Computed values

compound	system	method	remark	Bader charge of the reacting Mg atom at the transition state [e]	Bader charge of the reacting O atom at the transition state [e]	Bader charge of the reacting C atom at the transition state [e]	Bader charge of the reacting F atom at the transition state [e]
clean MgO(100) surface	etch step CH2F2(g) → CH2F (on 1 Mg and 1 O) + F (on 1 Mg) (CH2F2 breaking its C-F bond), in-plane cell area of 1.41 nm²	r²SCAN+rVV10	charges from the smooth valence density	1.69	-1.43	0.85	-0.71